Calculated properties

GGA-PBEsol run on Rb2MgFeH6 (space group P-3m1) finished: C44 = 6.42 GPa, Poisson's ratio (Voigt–Reuss–Hill average) = 0.242, longitudinal wave speed cL in a polycrystal = 3.692 km s⁻¹, shear sound speed (polycrystalline) = 2.153 km s⁻¹, Debye temperature from elastic wave velocities = 290.3 K
PET-OMat-S (machine-learned potential) run on WRu2Al (space group #123) finished: C44 = 149.3 GPa, Poisson's ratio (Voigt–Reuss–Hill average) = 0.299, longitudinal wave speed cL in a polycrystal = 5.804 km s⁻¹, shear sound speed (polycrystalline) = 3.110 km s⁻¹, Debye temperature from elastic wave velocities = 426.5 K
SevenNet-0 (machine-learned potential) run on SrLa2ZrO6 (space group #146) finished: C44 = 40.85 GPa, Poisson's ratio (Voigt–Reuss–Hill average) = 0.314
PET-OMat-S (machine-learned potential) run on Rh4Pt (space group I4/m) finished: C44 = 157.7 GPa, Poisson's ratio (Voigt–Reuss–Hill average) = 0.271, longitudinal wave speed cL in a polycrystal = 5.483 km s⁻¹, shear sound speed (polycrystalline) = 3.074 km s⁻¹, Debye temperature from elastic wave velocities = 419.3 K